{"compound": "Sc2TaRu3", "space_group": "Cmmm", "method": "DFT-r2SCAN", "N(EF) including spin-orbit coupling [per eV per atom]": 0.28, "SOC-corrected cohesive energy [eV/atom]": 6.33}